Computed values

| Formula | Case | Functional | Remark | Result |
|---|---|---|---|---|
| a free-standing (001) film of 2 cation layers cut from polar orthorhombic (Pca21) ZrO2 | polar axis c, with 1 × (OH⁻ added on the positive face and H⁺ added on the negative face) per 27 Å² cell | PBEsol on r2SCAN+rVV10 geometries | not checked against measurements; it may have no barrier to the lower form; rough, as the bare film leaves this phase; only metastable | reaction energy relative to the bare film per pair of charges added to the surfaces, with uptake of H2O (negative if favorable) -0.750 eV |
| polar o-phase (Pca21) Hf0.5Zr0.5O2 (001) film with 6 layers of metal ions and vacuum on both sides | adsorbed OH⁻/H⁺ pairs at 1 per 26 Å² (anion on the positive face, cation on the negative), alternately stacked Hf and Zr planes, polar direction parallel to c | r2SCAN on r2SCAN+rVV10 geometries | not checked against measurements; rough, as the bare film leaves this phase | reaction energy relative to the bare film per pair of charges added to the surfaces, with uptake of H2O (negative if favorable) -1.039 eV |
| polar o-phase (Pca21) HfO2 (001) film with 6 layers of metal ions and vacuum on both sides | P ∥ c, 2 H2O(ads) per face and 1 H⁺ transferred (+ face → − face) per 26 Å² cell | one-shot HSE06 on r2SCAN+rVV10 orbitals and geometries | not checked against measurements; rough, as the bare film leaves this phase | energy change per cell on H2O uptake, relative to the bare film (negative if favourable) -4.836 eV |